Simulation summary

interstitial O atom near the interface of a Si4O5N2 layer on Si(001), 1.0 Å into the Si from interface 2, bonded to 2 Si at charge 0; HSE06 hybrid DFT (remark: one site in one model; shallow levels aren't counted); charge state stable for all Fermi levels in the Si band gap 0.00 e
WSi2 (I4/mmm, No. 139), 1/2[1-11](110) slip, slip between atomic layers separated by 2.27 Å; RPBE on r²SCAN geometries (remark: not checked against measurements); unstable stacking fault energy γ_usf with in-plane relaxation also allowed 1907 mJ/m²
bare W(110) surface, reaction Hf(NEtMe)4 → C12H31HfN4* + H* (by C-H scission; Hf(NEtMe)4 = tetrakis(ethylmethylamido)hafnium) at a full inhibitor layer of acetic acid (bound by AcOH → C2H3O2* + ½ H2; 7.4 per nm²), less one molecule per cell,, 10 Pa gas pressure, 1.48 nm² cell; transition-state theory on r²SCAN+rVV10 (remark: not checked against measurements; an unconfirmed saddle; assumes that the H is carried off; with estimated vibrations); log10 of the site-normalized net reaction rate in s⁻¹ at 150 °C, with competing channels neglected -20.5; log10 of the site-normalized net reaction rate in s⁻¹ at 250 °C, with competing channels neglected -18.0; log10 of the site-normalized net reaction rate in s⁻¹ at 350 °C, with competing channels neglected -16.3
bare Ru(0001), C atom (bonded to 2 O, and to 3 Ru of the surface) of intact adsorbed CO2, coverage 0.99 per nm²; RPBE ΔSCF on r²SCAN+rVV10 geometries (remark: not checked against measurements); C 1s chemical shift from carbon bonded to 2 O in the free CO2 molecule, vacuum-referenced by adding the adsorbate-free surface's work function -6.18 eV
Ti(0001) with its terrace covered by 0.8 F per nm², etch step *TiF3 + *F → TiF4(g) (the Ti is an adatom, and takes F from the terrace), 1.19 nm² supercell; transition-state theory on r²SCAN+rVV10 (remark: not checked against measurements; a higher saddle may lie on the way; r2SCAN+rVV10's magnetism here may be an artefact; the products lie above the transition state); log10(k [s⁻¹]) of the activated step at 25 °C 3.1; log10(k [s⁻¹]) of the activated step at 250 °C 7.4; log10(k [s⁻¹]) of the activated step at 600 °C 9.6
gaseous Co(PF3)2, name: bis(trifluorophosphine)cobalt; B2GP-PLYP-D3(BJ)//ωB97X-D3(BJ) (remark: not checked against measurements; spin-contaminated; an electronic state is unsure; a ground state's spin is unsure); EA_ad 1.74 eV
overlayer of Ta atoms on ε-TaN(10-11) (N termination), supercell area of 1.12 nm²; RPBE//rev-vdW-DF2 (remark: not checked against measurements); ΔE_f per adsorbate at 0.9 nm^-2 vs. Ta(s), mean 1.72 eV; ΔE_f per adsorbate at 14.3 nm^-2 vs. Ta(s), mean 0.51 eV
MoOCl2 on β-Mo2N(001) with both Mo and N atoms in the terminating layer; rev-vdW-DF2 (remark: some starts fell apart, so it may be short-lived); shortest bond from adsorbate Mo to surface Mo 2.53 Å; minimum adsorbate–surface Cl–Mo distance 2.44 Å; minimum adsorbate–surface O–Mo distance 2.01 Å; longest Mo-Cl bond length in the adsorbate 2.69 Å; internal Mo-O bond length of the adsorbate 1.82 Å